{"compound": "KCuMnS₃", "space_group": "P2₁/m", "method": "r2SCAN", "magnetic moment [μB per atom]": 0.00}
{"compound": "Rb₂KGdCl₆", "space_group": "Fm3̄m", "method": "r²SCAN+rVV10", "magnetic moment [μB per atom]": 0.70}
{"compound": "Sr8MgZn2", "space_group": "C2/m", "method": "r2SCAN", "magnetic moment [μB per atom]": 0.00}
{"compound": "NbV₂In", "space_group": "P4/mmm", "method": "r2SCAN", "magnetic moment [μB per atom]": 0.00}
{"compound": "Tl₄Bi₃MnS₈", "space_group": "R3̄m", "method": "r²SCAN+rVV10", "magnetic moment [μB per atom]": 0.27}
{"compound": "Bi₂CuPdO₆", "space_group": "P2₁/c", "method": "r2SCAN", "magnetic moment [μB per atom]": 0.00}
{"compound": "CaCuF₄", "space_group": "I4/mcm", "method": "r2SCAN", "magnetic moment [μB per atom]": 0.00}
{"compound": "Nb₂FePd", "space_group": "P4/mmm", "method": "r2SCAN", "magnetic moment [μB per atom]": 0.36}